DFT results

Crystal & Case & Theory & Remark & Harmonic frequency [1/cm] \\
\hline
amorphous SiO2 with 4.1 OH per nm² & band of the O-H stretch of hydrogen-bonded OH bonded to Hf and Si (one mode per cell) at the reacting site before the step O-H* + O-Hf(OH)3* → (O)2Hf(OH)2* + H2O (earlier: HfCl4 binds at O-H and loses Cl as HCl, then H2O replaces the grafted group's Cl with OH, releasing HCl (three times)), 1.5 nm² cell & rev-vdW-DF2 & such values missed their lab check in r2SCAN+rVV10; one small patch, and a learned potential made the glass & 3333 \\